Computed values

compound & system & method & remark & energy of reaction for ligand uptake [eV] \\
\hline
NiCl$_2$(10$\bar{1}$4) surface & reaction Ni* + Cl* + CH3SH(g) → Ni(SCH3)* + HCl(g) at a top Ni atom (originally bonded to 5 Cl), 1.44 nm^2 surface supercell & RPBE//r2SCAN+rVV10 & not checked against measurements & 0.23 \\